r²SCAN+rVV10 gives a neutral Au vacancy in AuAl5Te8 (space group P-42m) (Au-rich) a defect formation energy of 0.15 eV.
r²SCAN+rVV10 predicts that a neutral strontium vacancy (VSr) in PSr (space group P-62m) (3f site (0.3, 0, 0), under Sr-rich conditions) has a defect formation energy of 4.46 eV.
r²SCAN gives a neutral magnesium vacancy (VMg) in GaMg6O8 (space group Fm-3m) (under magnesium-rich conditions) a defect formation energy of 8.46 eV.
r²SCAN gives a neutral iridium vacancy (VIr) in In5IrLa (space group P4/mmm) (under iridium-rich conditions) a defect formation energy of 1.83 eV.